Simulation summary

NaKCoF4 [I4mm], fixed NaKMnF4 cell by vdW-DF => electronic DOS in a window of about ±0.2 eV centered on the Fermi energy 0.804 states/eV per atom, spin polarization near the Fermi level -100 %, largest local spin magnetic moment μ_spin 2.680 Bohr magnetons
vacancy-ordered double perovskite caesium hexachloroplumbate(IV) by PBEsol+D3(BJ) => compression modulus 17 GPa
CuScCl2Br2 [Cm] by PBE+D3(BJ) (remark: doubtful) => electron band mass 1.29 m₀
Fe3Co2Ni7 [P-4m2], +1.2% biaxial strain in the (001) plane by PBEsol => electronic DOS in a window of about ±0.4 eV centered on the Fermi energy 0.809 states/eV per atom, spin polarization near the Fermi level -51.35 %, largest local spin magnetic moment μ_spin 2.770 Bohr magnetons, strain energy per atom 2.358 meV atom⁻¹, average in-plane stress (σxx + σyy)/2 (tensile > 0) 3.082 GPa
Dy2Fe2AlGe4 [Cmce] by PBE => formation energy from the elements -0.43 eV/atom
RbHgF3 [Pm-3m], under biaxial strain of +3% in the (001) plane, other dimensions fixed by PBE (remark: doubtful) => strain energy per atom 9.910 meV atom⁻¹
Al2CoCu [P4/mmm] by PET-OMat-S (machine-learned potential) => compression modulus 140 GPa
LiCaAlF6 [P-31m] by PBE => theoretical density 2.669 g/cc, ⟨dNN⟩ 1.959 Å, unit cell dimension a 5.138 Å, c lattice constant 10.23 Å [measured: LiCaAlF6 (colquiriite, P-31c): density 2.95 g/cm³ (calculated from X-ray cell)]
Hf3S2Se2Te2, 2D sheet, ε_biax = -0.5% in plane by r2SCAN => E_vac − EF 4.86 eV
BiI3 (bismuth(III) iodide), 2D sheet by PBE => electron affinity (EA) 4.03 eV
NiAl5 [C2/m], +4.5% biaxial strain in the (001) plane by WC => electronic DOS in a window of about ±0.2 eV centered on the Fermi energy 0.424 states/eV per atom
SnSi4C5 [R3m] by GFN1-xTB (tight binding) (remark: without LO-TO splitting) => ω_max(Γ) 862 1/cm
Zn2SSe [P-4m2], +1% equibiaxial strain in (001) by Stillinger-Weber (force field) => strain energy per atom 1.338 meV atom⁻¹, average in-plane stress (σxx + σyy)/2 (tensile > 0) 0.996 GPa
CdCeRu2O6 [R32], at a pressure of 2 GPa by PBEsol => average volume per atom 11.2 A^3/atom
Mn2FePd9 [P4/mmm] by PBE => largest local spin magnetic moment μ_spin 3.948 Bohr magnetons
iron orthovanadate-II by revTPSS (remark: not the ground state) => total magnetic moment per atom 0.83 μ_B/atom